DFT-LDA predicts that PbNi2O4 [Fd-3m, #227] has a total magnetic moment per atom of 0.39 μB per atom. DFT (PBEsol) predicts that Co3V2 [I4/mmm, #139] (remark: doubtful) has a total magnetic moment per atom of 0.36 μB per atom. hybrid DFT (HSE06) predicts that CoB2O4 [C2/c] (remark: not the ground state) has a total magnetic moment per atom of 0.43 μB per atom. TASK gives Mg2MnHgTe4 [P3m1] (remark: not the ground state) a total magnetic moment per atom of 0.62 μB per atom. hybrid DFT (HSE06) gives MnGa4 [Im-3m] (at 8 GPa) a total magnetic moment per atom of 0.00 μB per atom. hybrid DFT (HSE06) predicts that Ni2Ag4Ti2B [I4/mmm, #139] has a total magnetic moment per atom of 0.48 μB per atom. PBEsol+SOC predicts that Co4Ti3Al [Im-3m] has a total magnetic moment per atom of 0.28 μB per atom. HSE06+D3(BJ) predicts that Hf4VS6Se4 [P3m1] (on the lattice of Hf4ZrS6Se4) has a total magnetic moment per atom of 0.07 μB per atom. DFT-LDA gives Pb3Ti4Y4Ge [I4mm, #107] a total magnetic moment per atom of 0.00 μB per atom. MS-B86bl predicts that Fe3Ge [Pm-3n, #223] has a total magnetic moment per atom of 1.93 μB per atom. Experimentally, Fe3Ge (Ni3Sn type (D019), P63/mmc) has a saturation moment per atom of 1.65 μB (extrapolated to 0 K). hybrid DFT (HSE06) predicts that CrInCaF6 [P312, #149] (lattice fixed to that of CaInVF6) has a total magnetic moment per atom of 0.33 μB per atom. DFT (r2SCAN) predicts that Fe3PbSi2 [P-6m2] has a total magnetic moment per atom of 1.17 μB per atom. B1WC gives PtNiF6 [R-3, #148] (-1.5% biaxial strain parallel to (10-10)) a total magnetic moment per atom of 0.25 μB per atom. Experiment gives unstrained PtNiF6 (LiSbF6 type, R-3) a saturation moment per atom of 0.136 μB (4.2 K, magnetization vs 1/H). hybrid DFT (HSE06) gives InNi3 [Pm-3m, #221] a total magnetic moment per atom of 0.35 μB per atom. WC predicts that In3Fe2 [P-3m1, #164] has a total magnetic moment per atom of 0.87 μB per atom. r2SCAN+D3(BJ) gives Zn4W2Ti5Sc [I4/mmm, #139] a total magnetic moment per atom of 0.10 μB per atom.